Within r²SCAN+rVV10, Na₂BaCu₃P₃ (P-6m2) is found to have a density of 4.39 g/cm^3, an E_compound − E_competing phases of 73 meV/atom, a cohesive energy per atom of 3.56 eV per atom and a Fermi-level density of states of 0.44 per eV per atom. ThB₆ (Pm-3m) was studied in DFT-PBEsol, where its fully quasi-harmonic average linear thermal expansivity at 300 K using the PBEsol functional equals 6.0 ×10⁻⁶ K⁻¹ and its fraction of the positive thermal expansion canceled by negative-Grüneisen modes at 300 K (PBEsol) equals 0.0 %.